Q: What does MACE-MPA-0+D3(BJ) (machine-learned potential) give for In4AsPSb2 in I-4 (+2% uniaxial strain along [001])?
A: The volume is 31 Å3/atom.

Task: estimate the LDA result for Sr4CdCuP2As2 in Pm.
Answer: volume 26 Å3/atom

Task: estimate the MS1 result for tetragonal Ru3Sc2Hf in P4/mmm.
Answer: volume 17 Å3/atom

Task: estimate the SCAN+rVV10 result for rhombohedral AlB3P4 in R3m.
Answer: volume 14 Å3/atom